First-principles data

AbC BaC-stacked ZrSSe on ZrSe<sub>2</sub>, with ZrSSe ordered S-Zr-Se from the bottom, site letters run upward, cations lowercase and anions uppercase, layers constrained to equal in-plane lattice constants; r2SCAN+rVV10 (remark: not checked against measurements); Γ-point valence band edge referenced to the upper vacuum level: -6.028 eV; fraction of the VBM state localized on layer 1 from the bottom: 99 %; fraction of the VBM state localized on layer 2 from the bottom: 1 %; E<sub>CBM</sub> at M w.r.t. the vacuum above the top surface: -5.297 eV; contribution of layer 1 from the bottom to the conduction band minimum: 100 %; contribution of layer 2 from the bottom to the conduction band minimum: 0.00 %
a bilayer of WSiGeN4 (N-Si-N-W-N-Ge-N from the bottom) on MoSi2N4 in AbBcBbA BcCaCcB stacking, sites lettered from the bottom, anions in capitals, strained to a common lattice; LDA (remark: not checked against measurements); valence band edge E<sub>v</sub> relative to the vacuum above the top surface: -5.794 eV; conduction band edge with respect to the vacuum level above the slab: -4.320 eV